| Crystal | Space group | Case | Method | Result | lab value |
|---|---|---|---|---|---|
| B$_{2}$NAs | P$\bar{3}$m1, No. 164 | - | rev-vdW-DF2 | density of states within about 0.2 eV of the Fermi level 0.102 states/eV per atom | - |
| W2MoReTe8 | Pm | - | PBE+D3(BJ) | volume 24.6 Å³/atom | - |
| wurtzite GaAs | P6$_{3}$mc, No. 186 | - | LDA | formation energy -0.31 eV/atom | GaAs (F-43m): formation enthalpy -17 kcal/mol (298 K) |
| W$_{3}$MoS$_{3}$Se$_{5}$ | P3m1, No. 156 | -3.6% biaxial strain parallel to (0001) | PBE+D3(BJ) | mean electron effective mass 0.48 m_e | - |
| Pt8In2Te | P4/mmm | - | WC+SOC | calculated band gap 0.00 eV | - |
| FePt6Si | P4/mmm | - | RPBE | net magnetic moment 0.00 μB/atom | - |
| ordered W$_{0.5}$Mo$_{0.5}$N | Pmma, No. 51 | - | PBE | longest distance from Mo to its first shell of neighbours 2.203 Å | - |
| Zn$_{6}$SSe$_{3}$Te$_{2}$ | P3m1, No. 156 | 4.5 GPa | PW91 | volume 23.2 Å³/atom | - |